Simulation summary

Sr3YScAs4 [Pnma]; r²SCAN; volume: 28.9 Å³/atom